- GeInSc2 (P2_1/m): r²SCAN ⟨ε2^inter⟩ (800–2500 nm) 21
- NiTi2V3 (R-3m): r²SCAN N_3d(EF) of Ti in states/(eV·Ti atom) 0.74, N_3d(EF) of V in states/(eV·V atom) 0.94, N_3d(EF) of Ni in states/(eV·Ni atom) 0.52
- In2S3 (indium sulfide) (Cmc2_1): r2SCAN+rVV10 hole density-of-states effective mass 4.5 m0, effective valence band density of states (300 K) 2.4e+20 cm^-3, valence-band separation Ev1 − Ev2 0.00 eV
- CrS2Se4W2 (Pc): r2SCAN+rVV10 elastic stiffness C46 -4.6 GPa